PBEsol gives a large two-dimensional adatom island on the (111) face of cubic Pt (No. 225) (unreconstructed, Wulff construction at 0 K from the close-packed A (square microfacet) and B (triangular microfacet) steps and the open step along [112̄]) (remark: the same calculation in r2SCAN+rVV10 missed its lab check) a maximum-to-minimum width ratio of the island of 1.15, a fraction of the island perimeter made up of A steps of 29 %, a fraction of the island perimeter occupied by B steps of 71 % and a proportion of the island's total edge length formed by [112̄]-oriented open steps of 0.0 %.